Calculated properties

zinc-blende AlAs (F-43m), C(As) defect, net charge -1 e by DFT-PBEsol → onsite force constant Φii of the carbon atom along any direction 14.6 eV/Å²
InGaZnO4 quenched into the amorphous state at 270 K ps⁻¹, 11 O atoms (those within 4 Å of the defect) at interstitial H (charge -1; as H on metal; nearest metals Ga at 1.7 Å, In at 2.3 Å, Ga at 2.5 Å, Ga at 2.6 Å and Zn at 3.1 Å) by DFT-r2SCAN (remark: not checked against measurements; a learned potential made the glass; usually not the lowest form at this charge; without the cell's charged background, about 0.2 eV higher per unit of positive charge) → average O 1s XPS binding-energy shift (initial-state approximation, referenced to the same atoms without the defect) -0.20 eV
the reaction OH* → H* + O* on Si-terminated tetragonal MoSi2(112) precovered with 12.1 O per nm², 1.24 nm² cell by rev-vdW-DF2 (remark: the layer has a lower arrangement that the search missed; the barrier may be too high, as the path starts above the reactants' lowest state; the surface itself rearranges; may include a further rebuilding of the surface) → length of the breaking O-H bond in the transition state 1.31 Å, imaginary frequency of the transition state (magnitude, rigid slab) 1334 cm-1, transition-state net Bader charge of the adsorbate -1.17 e, zero-point energy contribution to the forward activation barrier -0.14 eV
β-Si3N4(0001) surface with 6.0 NH2 and 6.0 NH groups per nm², surface N atom (bonded to 2 H and Si, and to Hf of the adsorbate; 0.2 Å above the adsorbate-free surface's top heavy atom) beside the adsorbed product of the step N-H* + Hf(OtBu)4 → N-Hf(OtBu)3* + tBuOH, adsorbed at a surface density of 0.67 × 10¹⁴ per cm² by r2SCAN ΔSCF on r2SCAN+rVV10 geometries (remark: its lab check passed, but had no case like this; the product may have lower forms) → N 1s XPS binding energy referred to the vacuum level of the surface before adsorption and calibrated to a single measured peak 402.64 eV, N 1s core-level shift with respect to the substrate line 2.22 eV, initial-state contribution to the N 1s core-level shift relative to the substrate peak 1.47 eV, final-state term of ΔEB(N 1s) relative to the substrate peak 0.75 eV
baddeleyite-type HfO2, H(i)-v(O) complex, charge -2, spin 1/2, on the O site with 4 Hf at a mean 2.20 Å, about C1 symmetry, nucleus: Hf with 1 H at 2.05 Å and 6 O at 2.06 to 2.28 Å, 3.22 Å from the atom with the most spin by r2SCAN on HSE06 geometries (remark: hardly checked against measurements for such a metal; the orbital term is left out, and may be large; the isotropic part lacks core polarization) → ¹⁷⁷Hf Fermi contact hyperfine interaction 13.6 MHz, axial part (A∥ − A_iso)/2 of the ¹⁷⁷Hf hyperfine tensor 3.36 MHz
an isolated pair of neutral He and Ta atoms, lowest electronic state found, relative to the separate atoms by scalar-relativistic CCSD(T) (remark: not checked against measurements) → interatomic potential energy U(r) at r = 0.1 Å 9051.2 eV, interatomic potential energy U(r) at r = 0.125 Å 6194.7 eV, interatomic potential energy U(r) at r = 0.15 Å 4436.0 eV, interatomic potential energy U(r) at r = 0.2 Å 2462.0 eV, interatomic potential energy U(r) at r = 0.25 Å 1488.6 eV, interatomic potential energy U(r) at r = 0.3 Å 967.7 eV
hydroxylated α-cristobalite SiO2(101) (single silanols, 4.9 OH/nm²), surface O atom (bonded to 2 Si; 1.3 Å below the surface's top heavy atom; one of 4 alike) by r2SCAN+rVV10 → O–Si bond length 1.62 Å
bare W(110) surface, tetrakis(dimethylamido)hafnium adsorbed on a full inhibitor layer of pyrrole (bound by pyrrole → C4H4N* + ½ H2; 4.7 per nm²), 1.48 nm² supercell, gas pressure 10 Pa by transition-state theory on rev-vdW-DF2//r2SCAN+rVV10 (remark: not checked against measurements; with estimated vibrations) → log10 of the equilibrium fractional coverage of the molecular (non-dissociated) precursor state at 250 °C, ignoring its reactions -7.4